Computed values

Sb2Se3S (Cm) / HSE06+D3 / energy of mixing from SbSe2 and SbS2 in the C2/m structure: -0.189 meV/atom
Sb2SeS3 (Cm) / r2SCAN+D4 (remark: doubtful: it includes the strain energy of another functional's geometry) / energy of mixing from SbSe2 and SbS2 in the C2/m structure: -1.462 meV/atom